## amorphous 9.2Na2O-10.9K2O-12.3BaO-8.1Al2O3-2.4SiO2-57.2P2O5 (mol%)
r2SCAN+rVV10 results
remark: a learned potential made the glass
mean Born charge (Si): 3.42 e

## a-(ZnO)0.765(Al2O3)0.235
r2SCAN+rVV10 results
remark: a learned potential made the glass
mean Born charge (Al): 2.67 e
mean Born charge (O): -1.92 e
mean Born charge (Zn): 2.04 e

## a-(HfO2)0.346(ZrO2)0.324(La2O3)0.117(TiO2)0.212
r2SCAN+rVV10 results
remark: a learned potential made the glass
mean Born charge (Hf): 5.05 e
mean Born charge (La): 4.34 e
mean Born charge (O): -2.56 e
mean Born charge (Ti): 4.69 e
mean Born charge (Zr): 5.13 e

## amorphous Hf67Al18La15 oxide
r2SCAN+rVV10 results
remark: a learned potential made the glass
mean Born charge (Al): 2.96 e
mean Born charge (Hf): 4.84 e
mean Born charge (La): 4.27 e
mean Born charge (O): -2.41 e

## glassy 72.6TiO2–19.7La2O3–7.6Al2O3 (mol%)
r2SCAN+rVV10 results
remark: a learned potential made the glass
mean Born charge (Al): 3.05 e
mean Born charge (La): 4.38 e
mean Born charge (O): -2.49 e
mean Born charge (Ti): 4.77 e

## a-Si0.59Al0.41O0.77N0.683
r2SCAN+rVV10 results
remark: a learned potential made the glass
mean Born charge (Al): 2.78 e
mean Born charge (N): -2.26 e
mean Born charge (O): -1.92 e
mean Born charge (Si): 3.20 e

## a-(Al2O3)0.399(ZnO)0.517(SiO2)0.084
r2SCAN+rVV10 results
remark: a learned potential made the glass
mean Born charge (Al): 2.72 e
mean Born charge (O): -1.86 e
mean Born charge (Si): 3.18 e
mean Born charge (Zn): 2.06 e

## a-Si0.75Y0.25O0.938N0.625
r2SCAN+rVV10 results
remark: a learned potential made the glass
mean Born charge (N): -2.31 e
mean Born charge (O): -1.98 e
mean Born charge (Si): 3.17 e
mean Born charge (Y): 3.65 e

## a-(ZnO)0.58(Ga2O3)0.148(ZrO2)0.237(In2O3)0.036
r2SCAN+rVV10 results
remark: a learned potential made the glass
mean Born charge (Ga): 2.92 e
mean Born charge (In): 3.30 e
mean Born charge (O): -2.17 e
mean Born charge (Zn): 2.13 e
mean Born charge (Zr): 4.93 e

## a-(B2O3)0.399(SiO2)0.601
r2SCAN+rVV10 results
remark: a learned potential made the glass
mean Born charge (B): 2.21 e
mean Born charge (O): -1.55 e
mean Born charge (Si): 3.26 e

## amorphous Si72Ba28 oxide
r2SCAN+rVV10 results
remark: a learned potential made the glass
mean Born charge (Ba): 2.61 e
mean Born charge (O): -1.75 e
mean Born charge (Si): 3.16 e

## amorphous Sn63Ga27W10 oxide
r2SCAN+rVV10 results
remark: a learned potential made the glass
mean Born charge (Ga): 3.17 e
mean Born charge (O): -2.04 e
mean Born charge (Sn): 4.14 e
mean Born charge (W): 5.59 e

## a-(HfO2)0.51(TiO2)0.35(ZrO2)0.14
r2SCAN+rVV10 results
remark: a learned potential made the glass
mean Born charge (Hf): 5.23 e
mean Born charge (O): -2.55 e
mean Born charge (Ti): 4.79 e
mean Born charge (Zr): 5.35 e

## a-(In2O3)0.739(ZnO)0.261
r2SCAN+rVV10 results
remark: a learned potential made the glass
mean Born charge (In): 3.23 e
mean Born charge (O): -2.15 e
mean Born charge (Zn): 2.13 e

## a-(In2O3)0.562(SiO2)0.344(GeO2)0.094
r2SCAN+rVV10 results
remark: a learned potential made the glass
mean Born charge (Ge): 3.33 e
mean Born charge (In): 3.25 e
mean Born charge (O): -1.98 e
mean Born charge (Si): 3.23 e

## a-(HfO2)0.86(TiO2)0.14
r2SCAN+rVV10 results
remark: a learned potential made the glass
mean Born charge (Hf): 5.09 e
mean Born charge (O): -2.54 e
mean Born charge (Ti): 4.86 e

## a-(Ta2O5)0.562(WO3)0.438
r2SCAN+rVV10 results
remark: a learned potential made the glass
mean Born charge (O): -2.36 e
mean Born charge (Ta): 6.39 e
mean Born charge (W): 5.75 e

## a-(Nb2O5)0.242(SiO2)0.46(GeO2)0.298
r2SCAN+rVV10 results
remark: a learned potential made the glass; the cells have voids
mean Born charge (Ge): 3.62 e
mean Born charge (Nb): 5.27 e
mean Born charge (O): -1.95 e
mean Born charge (Si): 3.65 e

## a-Si0.64Mg0.36O0.461N0.786
r2SCAN+rVV10 results
remark: a learned potential made the glass
mean Born charge (Mg): 2.08 e
mean Born charge (N): -2.31 e
mean Born charge (O): -1.96 e
mean Born charge (Si): 3.07 e

## amorphous Hf56Al35Si9 oxynitride with 30% N
r2SCAN+rVV10 results
remark: a learned potential made the glass
mean Born charge (Al): 2.93 e
mean Born charge (Hf): 4.69 e
mean Born charge (N): -2.86 e
mean Born charge (O): -2.35 e
mean Born charge (Si): 3.31 e

## amorphous Si90Mg10 oxynitride with 25% N
r2SCAN+rVV10 results
remark: a learned potential made the glass
mean Born charge (Mg): 2.02 e
mean Born charge (N): -2.02 e
mean Born charge (O): -1.72 e
mean Born charge (Si): 3.15 e

## a-(HfO2)0.901(Al2O3)0.099
r2SCAN+rVV10 results
remark: a learned potential made the glass
mean Born charge (Al): 3.06 e
mean Born charge (Hf): 4.93 e
mean Born charge (O): -2.41 e

## a-As8Se92
r2SCAN+rVV10 results
remark: a learned potential made the glass
mean Born charge (As): 1.58 e
mean Born charge (Se): -0.14 e

## a-(Al2O3)0.409(HfO2)0.485(Ta2O5)0.106
r2SCAN+rVV10 results
remark: a learned potential made the glass
mean Born charge (Al): 2.95 e
mean Born charge (Hf): 4.78 e
mean Born charge (O): -2.15 e
mean Born charge (Ta): 5.42 e